Calculated properties

Hf2Ta2C3N (space group Pmmm), neutral point defect N_C (next to 2 Hf and 4 Ta), pure-element reservoirs, 32-atom supercell / MS1 (remark: doubtful: it includes the strain energy of another functional's geometry) / defect formation energy -0.60 eV
ordered Sc0.5In0.25Al0.25N (space group Cmmm), neutral point defect V_N (next to 2 Al, 2 In and 2 Sc), pure-element reservoirs, 48-atom supercell / SevenNet-0+D3(BJ) (machine-learned potential) / defect formation energy 2.50 eV
Pb6CdSnS8 (space group P2/m), neutral point defect Sn_i, pure-element reservoirs, 32-atom supercell / LAK (remark: doubtful: it includes the strain energy of another functional's geometry) / defect formation energy 4.17 eV
Ag3Te (space group C2/m), neutral point defect V_Te, tellurium-rich, 32 atoms/cell / PET-OMat-S (machine-learned potential) / defect formation energy 0.86 eV
TaMo7 (space group P4/mmm), neutral Ta vacancy, 32-atom cell, Ta-rich / DFT-PBEsol / defect formation energy 3.95 eV
TlAt (space group Fm-3m), neutral point defect Tl_At, thallium-rich, 32 atoms/cell / TM (remark: doubtful: it includes the strain energy of another functional's geometry) / defect formation energy 2.12 eV
Ti4MnSe8 (space group I-4m2), neutral point defect V_Se (3-fold site), pure-element reservoirs, 26-atom supercell / MACE-MPA-0 (machine-learned potential) / defect formation energy 1.95 eV
Rb3K2AgSb2 (space group R-3m), neutral point defect V_Rb (next to 6 K, 2 Rb and 6 Sb), pure-element reservoirs, 32-atom supercell / DFT (LDA) / defect formation energy 1.33 eV
Ag4Al3 (space group R3), neutral point defect H_i, silver-rich, 28 atoms/cell / r²SCAN+SOC (remark: doubtful: it includes the strain energy of another functional's geometry) / defect formation energy 0.82 eV
Zr3WN6 (space group Cmc21), neutral point defect V_N (site 3 of 4), pure-element reservoirs, 40-atom supercell / DFT-HSE06 (remark: doubtful: it includes the strain energy of another functional's geometry) / defect formation energy 2.86 eV
Ga4NAs3 (space group Amm2), neutral point defect Li_i, pure-element reservoirs, 32-atom supercell / DFT-HSE06 (remark: doubtful: it includes the strain energy of another functional's geometry) / defect formation energy -1.09 eV
Sc2Zn3Si (space group Fmmm), neutral Zn vacancy (site 1 of 2), 36-atom cell, from the pure elements / DFT-HSE06 (remark: doubtful: it includes the strain energy of another functional's geometry) / defect formation energy 1.27 eV
Ba2Pd6SnP (space group R-3m), neutral point defect V_Pd, pure-element reservoirs, 30-atom supercell / PET-OMAD-S (machine-learned potential) / defect formation energy 1.10 eV
Hf3Zr3ZnBi2 (space group P31m), neutral point defect Zn_Zr, pure-element reservoirs, 27-atom supercell / DFT-PBEsol / defect formation energy 1.95 eV
Mg3Y3Ir2Zn (space group P31m), neutral point defect Zn_i, pure-element reservoirs, 27-atom supercell / DFT-PBEsol / defect formation energy 1.67 eV
RbAsO2 (space group Pbcm), neutral point defect V_As, pure-element reservoirs, 32-atom supercell / DFT-HSE06 (remark: doubtful: it includes the strain energy of another functional's geometry) / defect formation energy 6.46 eV
Ta2MoRh9 (space group P4/mmm), neutral point defect V_Ta, pure-element reservoirs, 48-atom supercell / DFT-HSE06 (remark: doubtful: it includes the strain energy of another functional's geometry) / defect formation energy 4.63 eV
Sr2AlSbO6 (space group Fm-3m), neutral Sb vacancy, 40-atom cell, from the pure elements / DFT-PBEsol / defect formation energy 12.20 eV
IrRh4Al5 (space group P4/mmm), neutral point defect H_i, pure-element reservoirs, 40-atom supercell / BEEF-vdW (remark: doubtful: it includes the strain energy of another functional's geometry) / defect formation energy 1.77 eV
Rb2AgBr3Cl (space group Amm2), neutral point defect V_Ag, pure-element reservoirs, 28-atom supercell / PET-MAD-S 1.6 (machine-learned potential) / defect formation energy 2.19 eV
W3VS7Se (space group P3m1), neutral point defect Vac_S (site 6 of 7), pure-element reservoirs, 36-atom supercell / rVV10 / defect formation energy 3.18 eV
In7As5Sb2 (space group Cm), neutral point defect V_In (site 4 of 7), pure-element reservoirs, 42-atom supercell / rev-vdW-DF2 (remark: doubtful: it includes the strain energy of another functional's geometry) / defect formation energy 1.00 eV
BaCo2P2O8 (space group R-3), neutral point defect V_Co, pure-element reservoirs, 52-atom supercell / DFT-PBEsol / defect formation energy 0.50 eV
NbN (space group P-62m), neutral point defect N_i, nitrogen-rich, 36 atoms/cell / DFT-PBEsol / defect formation energy 0.92 eV
CaCu6O8 (space group Fm-3m), neutral point defect V_Cu, pure-element reservoirs, 30-atom supercell / r²SCAN+D4 / defect formation energy 2.87 eV
ordered W1.5Mo1.5Ni (space group P4mm), neutral point defect W_Ni (next to 4 Mo and 8 W), pure-element reservoirs, 32-atom supercell / DFT-r2SCAN / defect formation energy 1.55 eV
NaAuPbTe2 (space group P-1), neutral point defect V_Na, pure-element reservoirs, 30-atom supercell / SG4 (remark: doubtful: it includes the strain energy of another functional's geometry) / defect formation energy 2.26 eV
W4Mo3 (space group R3m), neutral point defect V_W (next to 1 Mo and 7 W), molybdenum-rich, 28 atoms/cell / r²SCAN-L (remark: doubtful: it includes the strain energy of another functional's geometry) / defect formation energy 3.26 eV
SrRuCoAs2 (space group I-4m2), neutral point defect Ru_Co, pure-element reservoirs, 25-atom supercell / DFT-PBEsol / defect formation energy -0.04 eV
Fr2RbBiF6 (space group Fm-3m), neutral point defect Fr_Rb, pure-element reservoirs, 40-atom supercell / DFT-r2SCAN / defect formation energy 0.96 eV
Ti4TaV3C4 (space group R3m), neutral V vacancy, 24-atom cell, from the pure elements / MS-PBEl (remark: doubtful: it includes the strain energy of another functional's geometry) / defect formation energy 3.77 eV
ordered GaTe0.375Se0.5S0.125 (space group Pm), neutral point defect V_Te (site 1 of 3), pure-element reservoirs, 32-atom supercell / HSE06+D3(BJ) (remark: doubtful: it includes the strain energy of another functional's geometry) / defect formation energy 2.87 eV